Task: estimate the r2SCAN+U result for orthorhombic manganese carbonate in No. 62.
Answer: E_f -1.72 eV/atom
Experiment gives MnCO3 (MgCO3 type, R-3c) a formation enthalpy of -895 kJ/mol, or -1.855 eV/atom (298 K).

Q: What does DFT-HSE06 give for TlBiPo2 in R-3m?
A: The calculated minimum direct energy gap is 0.19 eV.

Task: estimate the r2SCAN+U+rVV10 result for orthorhombic Mn2OCl2 in No. 70.
Answer: total magnetic moment per atom 0.00 Bohr magnetons per atom

Task: estimate the HSEsol result for tetragonal NaLiAl2Te4 in No. 79.
Answer: volume per atom 27.9 Å³/atom

Q: What does DFT-PBE give for orthorhombic Ti3B4 in No. 71?
A: The volume per atom is 9.7 Å³/atom.

Q: What does DFT-r2SCAN give for trigonal Cr2SbAsO6 in No. 147?
A: The volume per atom is 14.5 Å³/atom.

Task: estimate the DFT-HSE06 result for CsOH in Cmc21.
Answer: calculated minimum direct energy gap 5.62 eV

Q: What does r2SCAN+D4 give for AsS3 in C2?
A: The volumetric mass density is 2.69 g cm⁻³ and the formation energy ΔE_cp relative to the most competing phases is 28 meV per atom.

Q: What does DFT-r2SCAN give for tetragonal WNi2Ir4Ga in No. 123?
A: The volumetric mass density is 17.62 g cm⁻³, the formation energy ΔE_cp relative to the most competing phases is 37 meV per atom, the cohesive energy of the solid is 6.35 eV/atom and the electronic DOS g(E_F) is 0.69 per eV per atom.

Q: What does DFT-r2SCAN give for Li3Co4S8 in P-3m1?
A: The S p contribution to the DOS at the Fermi level is 60 %.

Task: estimate the r2SCAN, static, by perturbation theory result for monoclinic Na2SnS3 in No. 9.
Answer: static Kurtz–Perry coefficient d_KP 8.41 pm/V and largest static nonlinear optical coefficient d for parallel polarisations 14.60 pm/V

Task: estimate the DFT-PBE result for hexagonal HfV2H in No. 194.
Answer: E_f -0.12 eV/atom

Q: What does DFT-r2SCAN give for the (10-14) surface plane of rhombohedral NbMoC2 in No. 166?
A: The specific surface energy is 1.23 J m-2.

Q: What does DFT-r2SCAN give for orthorhombic Cu3SbS4 in No. 31?
A: The total magnetic moment per atom is 0.00 Bohr magnetons per atom.

Task: estimate the DFT-PBE result for tetragonal ScFe4P2 in No. 136.
Answer: largest atom-resolved magnetic moment 1.24 μB, J_s 0.00 T, absolute DOS spin polarization at E_F 0.0 % and magnetic energy difference ΔE = E_other − E_FM (lowest-energy other order) -3 meV per magnetic atom

Task: estimate the DFT-r2SCAN result for tetragonal K2ZnPH in No. 107.
Answer: volumetric mass density 1.96 g cm⁻³ and cohesive energy of the solid 1.98 eV/atom